First-principles data

Task: estimate the r2SCAN result for the N_Ge-Si_Ge complex in alpha-germanium (at the measured lattice, charge +1, atom: Ge with 1 N at 2.18 Å and 3 Ge at 2.50 to 2.52 Å, 2.2 Å from the defect).
Answer: ground-state q_Bader(Ge) 0.34 e